{"formula": "Ag2PdSc", "sg": "F-43m", "xc": "r2SCAN meta-GGA", "Fermi-level density of states [per eV per atom]": 0.49}
{"formula": "InPt2Mg2", "sg": "Immm", "xc": "r2SCAN meta-GGA", "elastic constant C11 [GPa]": 225, "elastic constant C12 [GPa]": 99.0, "elastic constant C13 [GPa]": 64.9, "elastic constant C22 [GPa]": 271, "elastic constant C23 [GPa]": 48.2, "elastic constant C33 [GPa]": 126}
{"formula": "CaTeF6", "sg": "Fm-3m", "xc": "r2SCAN meta-GGA", "bulk elastic modulus [GPa]": 57}
{"formula": "BiSrAs", "sg": "Cmcm", "xc": "r²SCAN+rVV10", "Bi quadrupolar coupling magnitude [MHz]": 893, "position of the highest-frequency peak in the bismuth NQR spectrum [MHz]": 149, "EFG Vzz (As) [×10²¹ V/m²]": 25.1, "EFG asymmetry parameter η at the As site": 0.65, "As quadrupolar coupling magnitude [MHz]": 188, "position of the highest-frequency peak in the arsenic NQR spectrum [MHz]": 101}
{"formula": "GaInMgTe4", "sg": "I-4", "xc": "r²SCAN + SOC", "SOC-induced split-off energy of the valence band [eV]": 0.80, "SOC-induced valence-band spin splitting [meV]": 0.00, "spin-splitting coefficient αVB [eV Å]": 0.18, "spin splitting of the conduction band [meV]": 0.00, "conduction-band spin-splitting constant α [eV Å]": 0.14}
{"formula": "BeKH3", "sg": "P2_1/c", "xc": "r2SCAN meta-GGA", "volume [Å³ per atom]": 13.5}
{"formula": "HfTiPd", "sg": "I4mm", "xc": "r2SCAN meta-GGA", "interband contribution to ε2 at 0.5 eV": 30, "interband contribution to ε2 at 0.75 eV": 37, "interband contribution to ε2 at 1 eV": 34, "interband contribution to ε2 at 1.25 eV": 31, "interband contribution to ε2 at 1.5 eV": 37, "interband contribution to ε2 at 2 eV": 23}
{"formula": "MnBC5O5Cl2", "sg": "Fdd2", "xc": "r²SCAN+U+rVV10", "EFG Vzz (Mn) [×10²¹ V/m²]": -4.58, "EFG asymmetry parameter η at the Mn site": 0.42, "Mn quadrupolar coupling magnitude [MHz]": 36.6, "position of the highest-frequency peak in the manganese NQR spectrum [MHz]": 10.6, "EFG Vzz (B) [×10²¹ V/m²]": 2.91, "EFG asymmetry parameter η at the B site": 0.58}
{"formula": "Fe4NiCuO8", "sg": "C2/m", "xc": "r²SCAN+U shifted to the HSE06 gap", "index of refraction at 47° to the a-axis for a wavelength of 589 nm": 2.34, "n (λ = 589 nm, E at 12° to c)": 2.36, "real part of the refractive index for E ∥ b at 589 nm": 2.43}
{"formula": "C18H20N6O6", "sg": "P-1", "xc": "HSE06 hybrid DFT", "calculated smallest direct band-gap energy Eg,dir [eV]": 4.11, "calculated energy gap including spin-orbit interaction [eV]": 4.02}
{"formula": "SnTiSe3", "sg": "P2_1/m", "xc": "r²SCAN+rVV10", "formation energy from the elements [eV per atom]": -0.89}
{"formula": "MnPd5Au6", "sg": "Cmmm", "xc": "r2SCAN meta-GGA", "Drude plasma frequency [eV]": 5.62, "rms band velocity at the Fermi level [×10⁵ m/s]": 7.05, "product of electrical resistivity ρ and carrier mean free path λ [×10⁻¹⁶ Ω m²]": 12.1, "ħω_p,min [eV]": 4.99, "largest principal value of ωp [eV]": 5.95, "resistivity scaling figure of merit ρλ for the best axis [×10⁻¹⁶ Ω m²]": 10.8}
{"formula": "He", "sg": "Fm-3m", "xc": "r²SCAN+rVV10", "energy above the convex hull [meV per atom]": 0.0, "cohesive energy (E_coh) [eV per atom]": 0.00, "density [g cm⁻³]": 0.10}
{"formula": "TiCoRhAl", "sg": "F-43m", "xc": "r2SCAN meta-GGA", "Al 3p PDOS per atom integrated over occupied states": 2.5, "centre of gravity of the occupied Al 3p states with respect to the Fermi energy [eV]": -3.58}
{"formula": "NaH7S4O16", "sg": "P1", "xc": "r²SCAN+rVV10 shifted to the HSE06 gap", "photon energy at which the direct absorption coefficient reaches 1 μm⁻¹ [eV]": 9.21, "calculated onset energy in excess of the band gap Eg [eV]": 1.25, "photon energy at which the direct absorption coefficient reaches 10 μm⁻¹ [eV]": 10.00, "direct contribution to the absorption coefficient at 589 nm [per μm]": 0.00, "ideal solar cell efficiency for a 0.5 μm thick absorber with direct absorption only [%]": 0.0}
{"formula": "CrSrTeO6", "sg": "P-31c", "xc": "r2SCAN meta-GGA", "Cr quadrupolar coupling magnitude [MHz]": 29.4, "position of the highest-frequency peak in the chromium NQR spectrum [MHz]": 14.7, "EFG Vzz (Te) [×10²¹ V/m²]": 10.9, "EFG asymmetry parameter η at the Te site": 0.12, "EFG Vzz (O) [×10²¹ V/m²]": 9.73, "EFG asymmetry parameter η at the O site": 0.66}